{"compound": "one O2 molecule on freestanding O-doped porous monolayer h-BN (one N and the three adjacent atoms removed, O substituting for the 6 rim atoms)", "method": "HSE06-D3(BJ) on r²SCAN+rVV10 geometries", "remark": "r2SCAN+rVV10 missed its lab check on the few such cases measured; partly strain, at r2SCAN+rVV10's lattice constant", "energy relative to the free gas (at the transition state for passing through) [eV]": 0.57, "barrier to pass through the sheet from its physisorption well [eV]": 0.66}
{"compound": "single N2 molecule on freestanding graphene with a pore formed by removing one six-carbon ring and substituting O for the 6 edge atoms", "method": "rev-vdW-DF2 on r²SCAN+rVV10 geometries", "remark": "r2SCAN+rVV10 missed its lab check on the few such cases measured; partly strain, at r2SCAN+rVV10's lattice constant", "energy relative to the free gas (at the transition state for passing through) [eV]": 0.16, "barrier to pass through the sheet from its physisorption well [eV]": 0.292}